Simulation summary

We ran optB88-vdW on rev-vdW-DF2 geometries on an ordered monolayer of the phosphonic acid C11H25O4P (R-PO(OH)2 → RPO3H* + ½ H2, R = 11-hydroxyundecyl) on Rh(111) (clean surface) (4.6 molecules per nm², 2 per cell) (remark: not checked against measurements; noisy by about 0.05 eV) and found that its substrate work function before coating is 5.47 eV.

We ran r2SCAN+rVV10 on rev-vdW-DF2 geometries on an ordered monolayer of C6H6O (R-OH → RO* + ½ H2, R = phenyl) on bare Ir(111) (4.49 molecules per nm², 2 per cell) (remark: not checked against measurements) and found that its substrate work function before coating is 5.64 eV.

When an ordered monolayer of the phosphonic acid C4H11O3P (R-PO(OH)2 → RPO3H* + H*, R = butyl, H* on a surface anion) on bare (110) surface of RuO2 (5.1 molecules per nm², 2 per cell) is calculated with rev-vdW-DF2 (remark: not checked against measurements; r2SCAN+rVV10's magnetism here may be an artefact), the substrate work function before coating is 5.68 eV.

When an ordered monolayer of the phosphonic acid C12H27O3P (R-PO(OH)2 → RPO3* + H2, R = dodecyl) on Al(111) (clean surface) (3.63 molecules per nm², 1 per cell) is calculated with optB88-vdW on rev-vdW-DF2 geometries (remark: not checked against measurements; noisy by about 0.05 eV), the substrate work function before coating is 4.23 eV.

We ran BEEF-vdW on rev-vdW-DF2 geometries on an ordered monolayer of the amine C6H7N (R-NH2 → RNH2*, R = phenyl) on Cu(100) (clean surface) (4.51 molecules per nm², 2 per cell) (remark: not checked against measurements) and found that its substrate work function before coating is 4.73 eV.

When an ordered monolayer of the carboxylic acid C5H10O2 (R-COOH → RCOO* + ½ H2, R = butyl) on bare Nb(110) (5.21 molecules per nm², 2 per cell) is calculated with optB88-vdW on rev-vdW-DF2 geometries (remark: not checked against measurements; noisy by about 0.05 eV), the substrate work function before coating is 4.70 eV.

When an ordered monolayer of the carboxylic acid C12H22O2 (R-COOH → RCOO* + ½ H2, R = undec-10-enyl) on bare RuAl(110) (3.99 molecules per nm², 1 per cell) is calculated with optB88-vdW on rev-vdW-DF2 geometries (remark: not checked against measurements; r2SCAN+rVV10's magnetism here may be an artefact; noisy by about 0.05 eV), the substrate work function before coating is 4.91 eV.

When an ordered monolayer of the thiol C12H26S (R-SH → RS* + ½ H2, R = dodecyl) on bare β-Mo2N(001) (3.69 molecules per nm², 2 per cell) is calculated with BEEF-vdW on rev-vdW-DF2 geometries (remark: not checked against measurements; r2SCAN+rVV10's magnetism here may be an artefact), the substrate work function before coating is 4.06 eV.

When an ordered monolayer of the carboxylic acid C5H10O2 (R-COOH → RCOO* + ½ H2, R = butyl) on adsorbate-free θ-phase TaN(0001) with Ta as the top layer (5.38 molecules per nm², 2 per cell) is calculated with rev-vdW-DF2 (remark: not checked against measurements), the substrate work function before coating is 5.28 eV.

When an ordered monolayer of the phosphonic acid C18H39O3P (R-PO(OH)2 → RPO3H* + ½ H2, R = octadecyl) on Ru(0001) (clean surface) (3.17 molecules per nm², 1 per cell) is calculated with optB88-vdW on rev-vdW-DF2 geometries (remark: not checked against measurements; noisy by about 0.05 eV), the substrate work function before coating is 5.32 eV.

When an ordered monolayer of the carboxylic acid C7H6O2 (R-COOH → RCOO* + ½ H2, R = phenyl) on bare Re(0001) (5.08 molecules per nm², 2 per cell) is calculated with optB88-vdW on rev-vdW-DF2 geometries (remark: not checked against measurements; noisy by about 0.05 eV), the substrate work function before coating is 5.26 eV.

When an ordered monolayer of the thiol C7H8S (R-SH → RS* + ½ H2, R = benzyl) on Ta(110) (clean surface) (4.35 molecules per nm², 2 per cell) is calculated with r2SCAN+rVV10 on rev-vdW-DF2 geometries (remark: not checked against measurements), the substrate work function before coating is 5.01 eV.

We ran optB88-vdW on rev-vdW-DF2 geometries on an ordered monolayer of the phosphonic acid C18H39O3P (R-PO(OH)2 → RPO3* + H2, R = octadecyl) on Ag(111) (clean surface) (3.47 molecules per nm², 1 per cell) (remark: not checked against measurements; noisy by about 0.05 eV) and found that its substrate work function before coating is 4.78 eV.

When an ordered monolayer of the thiol C6H6S (R-SH → RS* + ½ H2, R = phenyl) on bare WC(0001), ending in W (3.9 molecules per nm², 2 per cell) is calculated with optB88-vdW on rev-vdW-DF2 geometries (remark: not checked against measurements; noisy by about 0.05 eV), the substrate work function before coating is 5.10 eV.

We ran r2SCAN+rVV10 on rev-vdW-DF2 geometries on an ordered monolayer of the thiol C11H24OS (R-SH → RS* + ½ H2, R = 11-hydroxyundecyl) on bare Au(111) (5.49 molecules per nm², 2 per cell) (remark: not checked against measurements; without the herringbone reconstruction) and found that its substrate work function before coating is 5.28 eV.

When an ordered monolayer of the phosphonic acid C12H27O3P (R-PO(OH)2 → RPO3H* + ½ H2, R = dodecyl) on Pd(111) (clean surface) (4.36 molecules per nm², 2 per cell) is calculated with optB88-vdW on rev-vdW-DF2 geometries (remark: not checked against measurements; r2SCAN+rVV10's magnetism here may be an artefact; noisy by about 0.05 eV), the substrate work function before coating is 5.57 eV.